First-principles data

compound, symmetry, theory, result
Ba2O3Ru, #71, DFT-r2SCAN, elastic constant C44 38.5 GPa; elastic constant C55 39.4 GPa; elastic constant C66 40.8 GPa
Ag2Ge4HfNb, #99, DFT-r2SCAN, hafnium 5d occupation number per atom 3.3; Hf 5d-band center vs. EF (occupied states) -2.67 eV; niobium 4d occupation number per atom 4.4; Nb 4d-band center vs. EF (occupied states) -2.57 eV; silver 4d occupation number per atom 9.8; Ag 4d-band center vs. EF (occupied states) -5.36 eV
IrSn3Y, #107, DFT-r2SCAN, interband imaginary permittivity ε″ at 3 eV 17; interband imaginary permittivity ε″ at 5 eV 8.8
Cr3AsN, I4/mcm, DFT-r2SCAN, mean atoms-in-molecules (AIM) charge on Cr 0.93 e; mean atoms-in-molecules (AIM) charge on As -1.13 e; mean atoms-in-molecules (AIM) charge on N -1.67 e
InSrZn2, #51, DFT-r2SCAN, atomic volume 23.1 Å³ per atom
CGeKO7P, #4, DFT-r2SCAN, electron effective mass along b 0.55 m₀; effective mass mn* for electrons 12° away from the c axis 0.92 m₀; CB effective mass me* at 12° from the a* direction 1.0 m₀
MgO2Pt, #65, DFT-r2SCAN, reflectance at 450 nm 36 %; reflectance at 550 nm 50 %; reflectance at 633 nm 62 %; reflectance at 650 nm 63 %
Ba3Sb4Tl4, #71, r2SCAN+rVV10, avg. Bader vol. (Ba) 30.0 Å^3; avg. Bader vol. (Tl) 31.6 Å^3; avg. Bader vol. (Sb) 41.2 Å^3
CoIr2Te6, #12, DFT-r2SCAN, magnetic moment 0.06 Bohr magnetons per atom
BaGa2UCl8, Pmmm, r2SCAN+rVV10, effective mass of electrons 18.00 m₀
AuPt2Si4, #166, DFT-r2SCAN, σ_abs/V for a small spherical nanoparticle in water at λ = 400–700 nm 19 μm²/μm³; σ_abs/V for a small spherical nanoparticle in water at λ = 700–1350 nm 5.6 μm²/μm³
SSe4Sn5, #139, r2SCAN+rVV10, elastic constant C11 98.0 GPa; elastic constant C12 59.5 GPa; elastic constant C13 11.5 GPa; elastic constant C33 146 GPa; elastic constant C44 18.3 GPa; elastic constant C66 67.4 GPa
C10H4O2S2, #14, r2SCAN+rVV10, density of states effective mass for electrons 4.2 m₀; effective density of states at the conduction band edge at 300 K 2.1e+20 cm^-3; gap to the next-higher conduction band 0.00 eV; hole effective mass 3.5 m₀; mh* (DOS) 4.8 m₀; effective density of states in the valence band at 300 K 2.6e+20 cm^-3
FeNbTa, #107, DFT-r2SCAN, "L* 81; a* 2; CIELAB b* (+ yellow, − blue) 0.00; C*ab 2"
LaBSe3, Pna21, DFT-r2SCAN, "b-axis hole mass mh,b 1.1 m₀; mh* (∥ c) 1.5 m₀; hole mass along the a-axis 2.7 m₀"
Ac2LiO4Rb, #63, DFT-r2SCAN, me* along a 0.39 m₀; electron effective mass along c 0.46 m₀; electron effective mass along b 0.58 m₀
CuO5OsPb, #15, r2SCAN+U, calculated band-gap energy 0.00 eV
GeHfRu, #189, DFT-r2SCAN, DOS at the Fermi level (SOC included) 0.36 per eV per atom
GaLa2Si, #38, DFT-r2SCAN, lanthanum 5d occupation number per atom 2.1; La 5d-band center vs. EF (occupied states) -1.65 eV; lanthanum 4f occupation number per atom 0.1; La 4f-band center vs. EF (occupied states) -1.33 eV; gallium 4s occupation number per atom 1.1; Ga 4s-band center vs. EF (occupied states) -6.10 eV
Ag5Ga12Zn2, #12, DFT-r2SCAN, Ag 4d partial density of states at the Fermi level per eV per Ag atom 0.053; Zn 3d partial density of states at the Fermi level per eV per Zn atom 0.008; Ga 4s partial density of states at the Fermi level per eV per Ga atom 0.078; Ga 4p partial density of states at the Fermi level per eV per Ga atom 0.28
Pt4Sb4Zr3, #121, DFT-r2SCAN, E(VB) − E(VB−1) 0.05 eV
Ca2O8Ti3, #186, DFT-r2SCAN, conduction-band effective mass parallel to the ab plane 1.8 m₀; electron effective mass along c 27 m₀
Co2NbV, #123, DFT-r2SCAN, niobium site moment 0.20 μ_B; vanadium site moment 0.52 μ_B; cobalt site moment 1.63 μ_B
BiPd4Sb, #12, DFT-r2SCAN, magnitude of the Sb quadrupole coupling constant 104 MHz; highest nuclear quadrupole resonance frequency of antimony 31.3 MHz
Bi3ZnZr5, #193, DFT-r2SCAN, mean atoms-in-molecules (AIM) charge on Zr 1.08 e; mean atoms-in-molecules (AIM) charge on Zn -1.14 e; mean atoms-in-molecules (AIM) charge on Bi -1.42 e
AgMg2Pd5, #139, DFT-r2SCAN, reflectance at 450 nm 57 %; reflectance at 550 nm 58 %; reflectance at 633 nm 58 %; reflectance at 650 nm 57 %
MgRb2S4Zn2, #12, DFT-r2SCAN, "hole eff. mass (9° from c) 0.70 m₀; hole effective mass at 9° from the normal to the bc plane 4.5 m₀; b-axis hole mass mh,b 6.3 m₀"
Al12Mg16S, #160, DFT-r2SCAN, density of states at the Fermi energy 0.34 per eV per atom
GeLiO5Ta, #14, DFT-r2SCAN, mean atoms-in-molecules (AIM) charge on Li 0.91 e; mean atoms-in-molecules (AIM) charge on Ge 2.52 e; mean atoms-in-molecules (AIM) charge on Ta 3.11 e; mean atoms-in-molecules (AIM) charge on O -1.31 e
Mn2O9P2Ra, #5, r2SCAN+U, density of states effective mass for electrons 15 m₀; effective density of states at the conduction band edge at 300 K 1.4e+21 cm^-3; energy separation to the next conduction band of the same spin 0.56 eV; ΔE from CBM to opposite-spin CBM 1.84 eV; hole effective mass 21 m₀; mh* (DOS) 9.0 m₀
Ag5SbSe4, #36, DFT-r2SCAN, barycentre of the filled part of the Se 4p band referenced to the valence band edge Ev -3.18 eV
NbSc6Te2, #189, DFT-r2SCAN, spectral position of the reflectivity minimum 460 nm; minimum reflectance of the dip 40 %